Relaxed structures from a DFT study of TaN (P-62m); ε-phase structure, in tension along [2-1-10]

They can include metastable forms, forms that only their symmetry keeps from distorting, and reference structures, such as a clean host or a free molecule. Many lattices were held, and may come from another functional.

The crystal (TaN), relaxed in r2SCAN with its tensile strain held at 1% and its other strains free:
{"group": "Amm2", "cell": {"a": 2.905, "b": 8.979, "c": 5.253}, "sites": [["N", "2a", 0, 0, 0.3915], ["N", "4d", 0, 0.196, 0.8035], ["Ta", "2a", 0, 0, 0.0009], ["Ta", "4e", 0.5, 0.1669, 0.5003]]}

The crystal (TaN), relaxed in r2SCAN with its tensile strain held at 2.5% and its other strains free:
{"group": "Amm2", "cell": {"a": 2.898, "b": 8.936, "c": 5.331}, "sites": [["N", "2a", 0, 0, 0.3902], ["N", "4d", 0, 0.1957, 0.8031], ["Ta", "2a", 0, 0, 0.0021], ["Ta", "4e", 0.5, 0.1672, 0.5007]]}

The crystal (TaN), relaxed in r2SCAN with its tensile strain held at 5% and its other strains free:
{"group": "Amm2", "cell": {"a": 2.888, "b": 8.869, "c": 5.461}, "sites": [["N", "2a", 0, 0, 0.3886], ["N", "4d", 0, 0.195, 0.8026], ["Ta", "2a", 0, 0, 0.0038], ["Ta", "4e", 0.5, 0.1678, 0.5012]]}

The crystal (TaN), relaxed in r2SCAN with its tensile strain held at 7.5% and its other strains free:
{"group": "Amm2", "cell": {"a": 2.879, "b": 8.804, "c": 5.591}, "sites": [["N", "2a", 0, 0, 0.3874], ["N", "4d", 0, 0.1943, 0.8022], ["Ta", "2a", 0, 0, 0.0049], ["Ta", "4e", 0.5, 0.1684, 0.5017]]}

The crystal (TaN), relaxed in r2SCAN with its tensile strain held at 10% and its other strains free:
{"group": "Amm2", "cell": {"a": 2.872, "b": 8.743, "c": 5.721}, "sites": [["N", "2a", 0, 0, 0.3869], ["N", "4d", 0, 0.1936, 0.8019], ["Ta", "2a", 0, 0, 0.0057], ["Ta", "4e", 0.5, 0.1689, 0.5018]]}

The crystal (TaN), relaxed in r2SCAN with its tensile strain held at 12.5% and its other strains free:
{"group": "Amm2", "cell": {"a": 2.865, "b": 8.688, "c": 5.851}, "sites": [["N", "2a", 0, 0, 0.3868], ["N", "4d", 0, 0.1928, 0.8018], ["Ta", "2a", 0, 0, 0.0058], ["Ta", "4e", 0.5, 0.1695, 0.5019]]}

The crystal (TaN), relaxed in r2SCAN with its tensile strain held at 15% and its other strains free:
{"group": "Amm2", "cell": {"a": 2.862, "b": 8.631, "c": 5.981}, "sites": [["N", "2a", 0, 0, 0.3877], ["N", "4d", 0, 0.1922, 0.8018], ["Ta", "2a", 0, 0, 0.0053], ["Ta", "4e", 0.5, 0.17, 0.5017]]}

The crystal (TaN), relaxed in r2SCAN with its tensile strain held at 17.5% and its other strains free:
{"group": "Amm2", "cell": {"a": 2.857, "b": 8.587, "c": 6.111}, "sites": [["N", "2a", 0, 0, 0.39], ["N", "4d", 0, 0.1918, 0.8022], ["Ta", "2a", 0, 0, 0.0032], ["Ta", "4e", 0.5, 0.1706, 0.5012]]}

The crystal (TaN), relaxed in r2SCAN with its tensile strain held at 22.5% and its other strains free:
{"group": "Amm2", "cell": {"a": 2.857, "b": 8.492, "c": 6.371}, "sites": [["N", "2a", 0, 0, 0.5284], ["N", "4d", 0, 0.2398, 0.7757], ["Ta", "2a", 0, 0, 0.8737], ["Ta", "4e", 0.5, 0.1859, 0.5232]]}

The crystal (TaN), relaxed in r2SCAN with its tensile strain held at 21.25% and its other strains free:
{"group": "Amm2", "cell": {"a": 2.854, "b": 8.517, "c": 6.306}, "sites": [["N", "2a", 0, 0, 0.4171], ["N", "4d", 0, 0.1991, 0.7943], ["Ta", "2a", 0, 0, 0.9712], ["Ta", "4e", 0.5, 0.1716, 0.5116]]}

The crystal (TaN), relaxed in r2SCAN with its tensile strain held at 20.62% and its other strains free:
{"group": "Amm2", "cell": {"a": 2.856, "b": 8.539, "c": 6.273}, "sites": [["N", "2a", 0, 0, 0.3985], ["N", "4d", 0, 0.1927, 0.802], ["Ta", "2a", 0, 0, 0.9947], ["Ta", "4e", 0.5, 0.1713, 0.5014]]}

The crystal (TaN), relaxed in r2SCAN with its tensile strain held at 20% and its other strains free:
{"group": "Amm2", "cell": {"a": 2.855, "b": 8.544, "c": 6.241}, "sites": [["N", "2a", 0, 0, 0.3981], ["N", "4d", 0, 0.1931, 0.8008], ["Ta", "2a", 0, 0, 0.9941], ["Ta", "4e", 0.5, 0.1711, 0.5031]]}

The crystal (TaN), relaxed in r2SCAN with its tensile strain held at 20.93% and its other strains free:
{"group": "Amm2", "cell": {"a": 2.854, "b": 8.526, "c": 6.29}, "sites": [["N", "2a", 0, 0, 0.3993], ["N", "4d", 0, 0.1934, 0.8009], ["Ta", "2a", 0, 0, 0.9927], ["Ta", "4e", 0.5, 0.1713, 0.5031]]}

The crystal (TaN), relaxed in r2SCAN with its tensile strain held at 20.93% and its other strains free:
{"group": "Amm2", "cell": {"a": 2.855, "b": 8.523, "c": 6.29}, "sites": [["N", "2a", 0, 0, 0.4099], ["N", "4d", 0, 0.1965, 0.7967], ["Ta", "2a", 0, 0, 0.9802], ["Ta", "4e", 0.5, 0.1714, 0.5082]]}

The crystal (TaN), relaxed in r2SCAN with its tensile strain held at 19% and its other strains free:
{"group": "Amm2", "cell": {"a": 2.856, "b": 8.562, "c": 6.189}, "sites": [["N", "2a", 0, 0, 0.395], ["N", "4d", 0, 0.1926, 0.8013], ["Ta", "2a", 0, 0, 0.9976], ["Ta", "4e", 0.5, 0.1709, 0.5024]]}

The crystal (TaN), relaxed in r2SCAN with its tensile strain held at 19.58% and its other strains free:
{"group": "Amm2", "cell": {"a": 2.855, "b": 8.551, "c": 6.219}, "sites": [["N", "2a", 0, 0, 0.3968], ["N", "4d", 0, 0.1929, 0.8009], ["Ta", "2a", 0, 0, 0.9956], ["Ta", "4e", 0.5, 0.171, 0.5029]]}

The crystal (TaN), relaxed in PBEsol with its tensile strain held at 1% and its other strains free:
{"group": "Amm2", "cell": {"a": 2.891, "b": 8.945, "c": 5.234}, "sites": [["N", "2a", 0, 0, 0.3924], ["N", "4d", 0, 0.1964, 0.803], ["Ta", "2a", 0, 0, 0.001], ["Ta", "4e", 0.5, 0.1669, 0.5003]]}

The crystal (TaN), relaxed in PBEsol with its tensile strain held at 2.5% and its other strains free:
{"group": "Amm2", "cell": {"a": 2.885, "b": 8.9, "c": 5.311}, "sites": [["N", "2a", 0, 0, 0.3911], ["N", "4d", 0, 0.196, 0.8026], ["Ta", "2a", 0, 0, 0.0023], ["Ta", "4e", 0.5, 0.1673, 0.5008]]}

The crystal (TaN), relaxed in PBEsol with its tensile strain held at 5% and its other strains free:
{"group": "Amm2", "cell": {"a": 2.874, "b": 8.83, "c": 5.441}, "sites": [["N", "2a", 0, 0, 0.3893], ["N", "4d", 0, 0.1953, 0.802], ["Ta", "2a", 0, 0, 0.0041], ["Ta", "4e", 0.5, 0.168, 0.5013]]}

The crystal (TaN), relaxed in PBEsol with its tensile strain held at 7.5% and its other strains free:
{"group": "Amm2", "cell": {"a": 2.865, "b": 8.764, "c": 5.57}, "sites": [["N", "2a", 0, 0, 0.3881], ["N", "4d", 0, 0.1945, 0.8014], ["Ta", "2a", 0, 0, 0.0055], ["Ta", "4e", 0.5, 0.1687, 0.5018]]}

The crystal (TaN), relaxed in PBEsol with its tensile strain held at 10% and its other strains free:
{"group": "Amm2", "cell": {"a": 2.858, "b": 8.701, "c": 5.7}, "sites": [["N", "2a", 0, 0, 0.3874], ["N", "4d", 0, 0.1937, 0.801], ["Ta", "2a", 0, 0, 0.0065], ["Ta", "4e", 0.5, 0.1693, 0.502]]}

The crystal (TaN), relaxed in PBEsol with its tensile strain held at 12.5% and its other strains free:
{"group": "Amm2", "cell": {"a": 2.849, "b": 8.649, "c": 5.83}, "sites": [["N", "2a", 0, 0, 0.3872], ["N", "4d", 0, 0.1929, 0.8009], ["Ta", "2a", 0, 0, 0.0069], ["Ta", "4e", 0.5, 0.1699, 0.5021]]}

The crystal (TaN), relaxed in PBEsol with its tensile strain held at 15% and its other strains free:
{"group": "Amm2", "cell": {"a": 2.845, "b": 8.593, "c": 5.959}, "sites": [["N", "2a", 0, 0, 0.388], ["N", "4d", 0, 0.1922, 0.8008], ["Ta", "2a", 0, 0, 0.0067], ["Ta", "4e", 0.5, 0.1706, 0.5019]]}

The crystal (TaN), relaxed in PBEsol with its tensile strain held at 17.5% and its other strains free:
{"group": "Amm2", "cell": {"a": 2.841, "b": 8.544, "c": 6.089}, "sites": [["N", "2a", 0, 0, 0.3897], ["N", "4d", 0, 0.1917, 0.801], ["Ta", "2a", 0, 0, 0.0055], ["Ta", "4e", 0.5, 0.1712, 0.5014]]}

The crystal (TaN), relaxed in PBEsol with its tensile strain held at 22.5% and its other strains free, with forces of up to 0.11 eV/Å left:
{"group": "Amm2", "cell": {"a": 2.838, "b": 8.457, "c": 6.348}, "sites": [["N", "2a", 0, 0, 0.3976], ["N", "4d", 0, 0.1911, 0.8018], ["Ta", "2a", 0, 0, 0.9996], ["Ta", "4e", 0.5, 0.1725, 0.4996]]}

The crystal (TaN), relaxed in PBEsol with its tensile strain held at 23.13% and its other strains free:
{"group": "Amm2", "cell": {"a": 2.84, "b": 8.444, "c": 6.38}, "sites": [["N", "2a", 0, 0, 0.4004], ["N", "4d", 0, 0.1913, 0.8017], ["Ta", "2a", 0, 0, 0.9979], ["Ta", "4e", 0.5, 0.1728, 0.4991]]}

The crystal (TaN), relaxed in PBEsol with its tensile strain held at 21.63% and its other strains free:
{"group": "Amm2", "cell": {"a": 2.838, "b": 8.47, "c": 6.303}, "sites": [["N", "2a", 0, 0, 0.3958], ["N", "4d", 0, 0.1911, 0.8016], ["Ta", "2a", 0, 0, 0.0011], ["Ta", "4e", 0.5, 0.1723, 0.4999]]}

The crystal (TaN), relaxed in PBEsol with its tensile strain held at 22.07% and its other strains free:
{"group": "Amm2", "cell": {"a": 2.839, "b": 8.462, "c": 6.325}, "sites": [["N", "2a", 0, 0, 0.3975], ["N", "4d", 0, 0.1912, 0.8016], ["Ta", "2a", 0, 0, 0], ["Ta", "4e", 0.5, 0.1725, 0.4996]]}

The crystal (TaN), relaxed in PBEsol with its tensile strain held at 21.63% and its other strains free:
{"group": "Amm2", "cell": {"a": 2.838, "b": 8.475, "c": 6.303}, "sites": [["N", "2a", 0, 0, 0.4073], ["N", "4d", 0, 0.1953, 0.7973], ["Ta", "2a", 0, 0, 0.9855], ["Ta", "4e", 0.5, 0.1722, 0.5063]]}

The crystal (TaN), relaxed in PBEsol with its tensile strain held at 21.22% and its other strains free:
{"group": "Amm2", "cell": {"a": 2.838, "b": 8.481, "c": 6.281}, "sites": [["N", "2a", 0, 0, 0.4004], ["N", "4d", 0, 0.1929, 0.7992], ["Ta", "2a", 0, 0, 0.994], ["Ta", "4e", 0.5, 0.172, 0.5036]]}

The crystal (TaN), relaxed in PBEsol with its tensile strain held at 20.82% and its other strains free:
{"group": "Amm2", "cell": {"a": 2.838, "b": 8.489, "c": 6.261}, "sites": [["N", "2a", 0, 0, 0.3969], ["N", "4d", 0, 0.1921, 0.8005], ["Ta", "2a", 0, 0, 0.9984], ["Ta", "4e", 0.5, 0.172, 0.5019]]}

The crystal (TaN), relaxed in PBEsol with its tensile strain held at 20.51% and its other strains free:
{"group": "Amm2", "cell": {"a": 2.838, "b": 8.493, "c": 6.245}, "sites": [["N", "2a", 0, 0, 0.3955], ["N", "4d", 0, 0.1918, 0.8007], ["Ta", "2a", 0, 0, 0.9999], ["Ta", "4e", 0.5, 0.1719, 0.5015]]}

The crystal (TaN), relaxed in PBEsol with its tensile strain held at 20% and its other strains free:
{"group": "Amm2", "cell": {"a": 2.838, "b": 8.5, "c": 6.218}, "sites": [["N", "2a", 0, 0, 0.3939], ["N", "4d", 0, 0.1915, 0.8008], ["Ta", "2a", 0, 0, 0.0017], ["Ta", "4e", 0.5, 0.1718, 0.5014]]}

The crystal (TaN), relaxed in RPBE with its tensile strain held at 1% and its other strains free:
{"group": "Amm2", "cell": {"a": 2.932, "b": 9.067, "c": 5.305}, "sites": [["N", "2a", 0, 0, 0.3912], ["N", "4d", 0, 0.1958, 0.8037], ["Ta", "2a", 0, 0, 0.0009], ["Ta", "4e", 0.5, 0.1669, 0.5003]]}

The crystal (TaN), relaxed in RPBE with its tensile strain held at 2.5% and its other strains free:
{"group": "Amm2", "cell": {"a": 2.925, "b": 9.024, "c": 5.384}, "sites": [["N", "2a", 0, 0, 0.3899], ["N", "4d", 0, 0.1954, 0.8033], ["Ta", "2a", 0, 0, 0.0021], ["Ta", "4e", 0.5, 0.1673, 0.5007]]}

The crystal (TaN), relaxed in RPBE with its tensile strain held at 5% and its other strains free:
{"group": "Amm2", "cell": {"a": 2.915, "b": 8.955, "c": 5.515}, "sites": [["N", "2a", 0, 0, 0.3884], ["N", "4d", 0, 0.1948, 0.8028], ["Ta", "2a", 0, 0, 0.0037], ["Ta", "4e", 0.5, 0.1679, 0.5011]]}

The crystal (TaN), relaxed in RPBE with its tensile strain held at 7.5% and its other strains free:
{"group": "Amm2", "cell": {"a": 2.907, "b": 8.889, "c": 5.646}, "sites": [["N", "2a", 0, 0, 0.3874], ["N", "4d", 0, 0.194, 0.8024], ["Ta", "2a", 0, 0, 0.0051], ["Ta", "4e", 0.5, 0.1685, 0.5014]]}

The crystal (TaN), relaxed in RPBE with its tensile strain held at 10% and its other strains free:
{"group": "Amm2", "cell": {"a": 2.899, "b": 8.83, "c": 5.778}, "sites": [["N", "2a", 0, 0, 0.3869], ["N", "4d", 0, 0.1932, 0.8021], ["Ta", "2a", 0, 0, 0.0058], ["Ta", "4e", 0.5, 0.1691, 0.5015]]}

The crystal (TaN), relaxed in RPBE with its tensile strain held at 12.5% and its other strains free:
{"group": "Amm2", "cell": {"a": 2.895, "b": 8.769, "c": 5.909}, "sites": [["N", "2a", 0, 0, 0.387], ["N", "4d", 0, 0.1925, 0.802], ["Ta", "2a", 0, 0, 0.0061], ["Ta", "4e", 0.5, 0.1697, 0.5015]]}

The crystal (TaN), relaxed in RPBE with its tensile strain held at 15% and its other strains free:
{"group": "Amm2", "cell": {"a": 2.891, "b": 8.715, "c": 6.04}, "sites": [["N", "2a", 0, 0, 0.3882], ["N", "4d", 0, 0.1918, 0.8021], ["Ta", "2a", 0, 0, 0.0055], ["Ta", "4e", 0.5, 0.1703, 0.501]]}

The crystal (TaN), relaxed in RPBE with its tensile strain held at 17.5% and its other strains free:
{"group": "Amm2", "cell": {"a": 2.889, "b": 8.664, "c": 6.172}, "sites": [["N", "2a", 0, 0, 0.3903], ["N", "4d", 0, 0.1913, 0.8025], ["Ta", "2a", 0, 0, 0.0041], ["Ta", "4e", 0.5, 0.1709, 0.5003]]}

The crystal (TaN), relaxed in RPBE with its tensile strain held at 22.5% and its other strains free:
{"group": "Amm2", "cell": {"a": 2.88, "b": 8.594, "c": 6.434}, "sites": [["N", "2a", 0, 0, 0.5302], ["N", "4d", 0, 0.24, 0.7754], ["Ta", "2a", 0, 0, 0.8704], ["Ta", "4e", 0.5, 0.1865, 0.5243]]}

The crystal (TaN), relaxed in RPBE with its tensile strain held at 21.25% and its other strains free:
{"group": "Amm2", "cell": {"a": 2.887, "b": 8.605, "c": 6.369}, "sites": [["N", "2a", 0, 0, 0.397], ["N", "4d", 0, 0.1909, 0.8038], ["Ta", "2a", 0, 0, 0.9993], ["Ta", "4e", 0.5, 0.1718, 0.4981]]}

The crystal (TaN), relaxed in RPBE with its tensile strain held at 20% and its other strains free:
{"group": "Amm2", "cell": {"a": 2.885, "b": 8.629, "c": 6.303}, "sites": [["N", "2a", 0, 0, 0.3981], ["N", "4d", 0, 0.1925, 0.8018], ["Ta", "2a", 0, 0, 0.9954], ["Ta", "4e", 0.5, 0.1713, 0.5015]]}

The crystal (TaN), relaxed in RPBE with its tensile strain held at 21.88% and its other strains free:
{"group": "Amm2", "cell": {"a": 2.888, "b": 8.591, "c": 6.402}, "sites": [["N", "2a", 0, 0, 0.3973], ["N", "4d", 0, 0.1903, 0.8048], ["Ta", "2a", 0, 0, 0.0007], ["Ta", "4e", 0.5, 0.1721, 0.4962]]}

The crystal (TaN), relaxed in RPBE with its tensile strain held at 21.25% and its other strains free:
{"group": "Amm2", "cell": {"a": 2.886, "b": 8.597, "c": 6.369}, "sites": [["N", "2a", 0, 0, 0.4193], ["N", "4d", 0, 0.1987, 0.7945], ["Ta", "2a", 0, 0, 0.9707], ["Ta", "4e", 0.5, 0.1717, 0.5105]]}

The crystal (TaN), relaxed in RPBE with its tensile strain held at 20.62% and its other strains free:
{"group": "Amm2", "cell": {"a": 2.884, "b": 8.618, "c": 6.336}, "sites": [["N", "2a", 0, 0, 0.4001], ["N", "4d", 0, 0.1927, 0.8014], ["Ta", "2a", 0, 0, 0.9933], ["Ta", "4e", 0.5, 0.1715, 0.5019]]}
